First-principles data

Nb2C (Fd-3m) by DFT (PBEsol) → electronic DOS in a window of about ±0.4 eV centered on the Fermi energy 0.723 states/eV per atom
La (Fm-3m, #225), under 8 GPa by MACE-MPA-0 (machine-learned potential) → G_H 21.48 GPa, E_VRH 58.11 GPa, C11 78.77 GPa, C12 59.38 GPa, C44 36.29 GPa; vs experiment: La (P63/mmc) at ambient pressure: Young's modulus = 38.2 GPa; La (dhcp, P63/mmc) at ambient pressure: shear modulus = 14.9 GPa
HfZrVN3 (Imm2), -2% biaxial strain in the (001) plane by SevenNet-l3i5 (machine-learned potential) → E_strained − E_unstrained 11.78 meV per atom, mean in-plane normal stress in the tension-positive convention -8.794 GPa
Hf5P5O2 (C2/m) by DFT (PBE) → calculated density 8.936 g/cc, mean nearest-neighbour (NN) spacing 2.359 Å, a-axis length 11.56 Å, b 3.540 Å, c 10.23 Å, ∠(a, c) of the conventional cell 106.6 °